Calculated properties

| Formula | Symmetry | Functional | Result |
|---|---|---|---|
| Nb<sub>4</sub>InC<sub>2</sub>Sb | P-6m2 | DFT (r2SCAN) | antimony electric field gradient (V<sub>zz</sub>) -16.0 ×10²¹ V/m²; quadrupole asymmetry parameter for antimony 0.00; unsigned quadrupole coupling constant (QCC) of Sb 210 MHz; frequency of the uppermost Sb NQR line 63.1 MHz |
| Co3OF5 | P-1 | r²SCAN+U | oxygen electric field gradient (V<sub>zz</sub>) -3.54 ×10²¹ V/m²; quadrupole asymmetry parameter for oxygen 0.31; unsigned quadrupole coupling constant (QCC) of O 2.19 MHz; frequency of the uppermost O NQR line 0.645 MHz |